DFT results

## tetragonal zinc silicate in I-42d, substitutional vanadium impurity at the silicon site, 1 out of 4
r²SCAN results
substitution energy E_sub: 1.80 eV